Simulation summary

r2SCAN+rVV10 predicts that a Cl atom (in BCl2; bonded to B; one of 2 alike) of reacted BCl3 (split into BCl2 (on Ge) and Cl (on Si)) on clean Si0.5Ge0.5(100)-p(2×2) with buckled dimers (coverage 0.82 per nm²) (remark: one random arrangement of the alloy; other products may be lower) has a bond distance R(Cl–B) of 1.74 Å and a vertical offset Δz from the highest non-H atom of the pre-adsorption surface of 2.4 Å.